In the lab, BaSO4 (Pnma) shows a formation enthalpy of -1473 kJ/mol (barite, 298 K). SevenNet-0+D3(BJ) (machine-learned potential) gives BaSO4 in Pnma a formation enthalpy of -2.4 eV/atom.

r2SCAN predicts that LaCoC in P21/c has a formation enthalpy of -0.3 eV/atom.

PBEsol+D3 predicts that Li6Sn2SiF18 in P3 (remark: doubtful: it includes the strain energy of another functional's geometry) has a formation enthalpy of -2.9 eV/atom.

optB88-vdW predicts that WPd5Cu4 in P4/mmm (remark: doubtful: it includes the strain energy of another functional's geometry) has a formation enthalpy of -0.1 eV/atom.

r2SCAN gives Ti3NbNiCu3 in Pmm2 a formation enthalpy of -0.1 eV/atom.

PET-OMAD-S (machine-learned potential) gives CdZn2S3 in P31m a formation enthalpy of -0.7 eV/atom.

r2SCAN gives Ca3LaNi8 in R3m a formation enthalpy of -0.2 eV/atom.

MACE-MPA-0 (machine-learned potential) gives MnFeS3 in P21/m a formation enthalpy of -0.5 eV/atom.